Simulation summary

- HfTi3Pd2 [P4mm], neutral Pd vacancy (8-fold site), 24-atom cell, from the pure elements: PET-MAD-S 1.6 (machine-learned potential) formation energy 2.20 eV
- rhombohedral barium palladium tin phosphide (Ba2Pd6SnP) [R-3m], neutral barium vacancy, 30-atom supercell, referenced to the pure elements: HSE06 (remark: doubtful: it includes the strain energy of another functional's geometry) formation energy 3.55 eV
- cubic dititanium carbide (Ti2C) [Fd-3m], neutral titanium vacancy, Ti-rich limit, 24-atom supercell: PET-MAD-S 1.6 (machine-learned potential) formation energy 4.91 eV
- rhombohedral Ti-Nb-Ru-Al compound TiNb2Ru4Al [R-3m], neutral niobium-on-titanium antisite defect, 32-atom supercell, referenced to the pure elements: r2SCAN+SOC (remark: doubtful: it includes the strain energy of another functional's geometry) formation energy 1.39 eV
- triclinic indium gallium aluminum oxide (In2GaAlO6) [P1], neutral indium vacancy (4-fold site), 30-atom supercell, referenced to the pure elements: MACE-MPA-0 (machine-learned potential) formation energy 6.78 eV
- Sc3Zn9Al2 [C2/m], neutral Zn-on-Al antisite, 28-atom cell, from the pure elements: r2SCAN formation energy 0.17 eV
- cubic yttrium copper oxide (YCu6O8) [Fm-3m], neutral oxygen vacancy, 60-atom supercell, referenced to the pure elements: PBEsol formation energy 2.23 eV
- Pb8S5SeTe2 [P2/m], neutral S vacancy (site 3 of 3), 32-atom cell, from the pure elements: PBEsol formation energy 2.22 eV
- tetragonal Hf-Rh-Co compound HfRh2Co [P4/mmm], neutral hafnium-on-cobalt antisite defect, 32-atom supercell, referenced to the pure elements: r2SCAN formation energy -1.02 eV
- tetragonal Ba8Sb5Te [I-4], neutral antimony vacancy (site 2 of 2), 28-atom supercell, referenced to the pure elements: HSE06 (remark: doubtful: it includes the strain energy of another functional's geometry) formation energy 1.14 eV
- orthorhombic W-Mo-Co compound W2MoCo3 [Pmm2], neutral molybdenum-on-tungsten antisite defect (next to 9 Co, 1 Mo and 2 W), 36-atom supercell, referenced to the pure elements: HSE06 (remark: doubtful: it includes the strain energy of another functional's geometry) formation energy 0.01 eV
- cubic barium osmium oxide (BaOsO3) [Pm-3m], neutral barium vacancy, 35-atom supercell, referenced to the pure elements: HSE06 (remark: doubtful: it includes the strain energy of another functional's geometry) formation energy 5.05 eV
- SnGe8Si3 [Pmm2], neutral Si vacancy (site 2 of 3), 24-atom cell, from the pure elements: r2SCAN formation energy 3.06 eV
- cubic Zr-Pt-In compound Zr6PtIn [Pm-3], neutral indium vacancy, 32-atom supercell, referenced to the pure elements: r2SCAN formation energy 4.01 eV
- WCu4 [Pm], neutral O interstitial, 30-atom cell, Cu-rich: r2SCAN+D3(BJ)-ATM (remark: doubtful: it includes the strain energy of another functional's geometry) formation energy -2.40 eV
- Mg3Rh2PdIn3 [P-62m], neutral Mg-on-In antisite, 27-atom cell, from the pure elements: SCAN+rVV10 (remark: doubtful: it includes the strain energy of another functional's geometry) formation energy -0.01 eV